monoclinic TaNb7AsP7 (space group No. 3), neutral vacancy on the Nb sublattice (VNb) (site 3 of 5), relative to the pure elements, supercell of 32 atoms; rev-vdW-DF2 (remark: doubtful: it includes the strain energy of another functional's geometry); formation energy: 4.19 eV
tetragonal K2TiFeO6 (space group No. 99), neutral vacancy on the O sublattice (VO) (next to 1 Fe), supercell of 40 atoms; r2SCAN meta-GGA; maximum local spin moment: 3.387 μB